Computed values

sapphire (Al2O3), magnesium substituting for aluminum next to carbon substituting for aluminum, charge +1, spin 1/2, about C1 symmetry, nucleus: Al with 6 O at 1.82 to 1.99 Å, 1.82 Å from the atom with the most spin by PBEsol on HSE06 geometries -> quadrupole coupling eQVzz/h of ²⁷Al -4.60 MHz, net spin on the atom (in its Voronoi cell) -0.004 electrons